Crystal & System & Method & Remark & Result \\
\hline
gaseous Si(OMe) & name: methoxosilicon & B2GP-PLYP-D3(BJ)//ωB97X-D3(BJ) & not checked against measurements & vertical ionization energy 6.66 eV; adiabatic ionization energy 6.15 eV; vertical electron affinity 0.23 eV; adiabatic electron affinity 0.39 eV; anion vertical detachment energy 0.53 eV \\
gaseous CBrI & name: bromoiodomethylene & ωB97M-V//ωB97X-D3(BJ) & - & vertical ionization energy 9.13 eV; adiabatic ionization energy 8.46 eV \\
gaseous C2F3Br & name: bromotrifluoroethylene & ωB97M-V//ωB97X-D3(BJ) & - & vertical ionization energy 9.80 eV; adiabatic ionization energy 9.40 eV \\
gaseous ZrCpMe2 & name: (cyclopentadienyl)dimethylzirconium & CCSD(T)//ωB97X-D3(BJ) & not checked against measurements & vertical ionization energy 6.22 eV; adiabatic ionization energy 5.96 eV; vertical electron affinity 0.39 eV \\
gaseous GeHMe3 & name: trimethylgermane & PBE0-D3(BJ)//ωB97X-D3(BJ) & not checked against measurements & vertical ionization energy 10.17 eV; adiabatic ionization energy 9.17 eV \\
gaseous SnF4(NMe3) & name: tetrafluoro(trimethylamine)tin & B2GP-PLYP-D3(BJ)//ωB97X-D3(BJ) & not checked against measurements & vertical ionization energy 11.49 eV; adiabatic ionization energy (the cation is in loosely held pieces) 9.01 eV; vertical electron affinity 0.03 eV; adiabatic electron affinity 1.37 eV; anion vertical detachment energy 2.90 eV \\
gaseous Zn(iBu) & name: isobutylzinc & ωB97M-V//ωB97X-D3(BJ) & not checked against measurements & vertical ionization energy 6.89 eV; adiabatic ionization energy 6.74 eV; vertical electron affinity 0.68 eV; adiabatic electron affinity 0.79 eV; anion vertical detachment energy 0.88 eV \\
gaseous AlMe2(hfac) & name: (hexafluoroacetylacetonato)dimethylaluminium & B2GP-PLYP-D3(BJ)//ωB97X-D3(BJ) & not checked against measurements & vertical ionization energy 9.53 eV; adiabatic ionization energy 8.76 eV; vertical electron affinity 1.64 eV; adiabatic electron affinity 2.23 eV; anion vertical detachment energy 2.68 eV \\
gaseous GeS & name: germanium monosulfide & ωB97M-V//ωB97X-D3(BJ) & - & vertical ionization energy 10.11 eV \\
gaseous Si(OMe)3(OPh) & name: trimethoxy(phenoxy)silane & ωB97M-V//ωB97X-D3(BJ) & not checked against measurements & vertical ionization energy 8.40 eV; adiabatic ionization energy 7.88 eV \\
gaseous SiCl2(thf) & name: dichloro(tetrahydrofuran)silicon & B2GP-PLYP-D3(BJ)//ωB97X-D3(BJ) & not checked against measurements & vertical ionization energy 8.27 eV; adiabatic ionization energy 7.28 eV; adiabatic electron affinity (the anion is in loosely held pieces) 0.65 eV; anion vertical detachment energy (the anion is in loosely held pieces) 1.65 eV \\
gaseous Mg(SH)2 & name: bis(sulfanyl)magnesium & B2GP-PLYP-D3(BJ)//ωB97X-D3(BJ) & not checked against measurements & vertical ionization energy 9.61 eV; adiabatic ionization energy 9.26 eV; vertical electron affinity 0.31 eV; adiabatic electron affinity 0.90 eV; anion vertical detachment energy 1.58 eV \\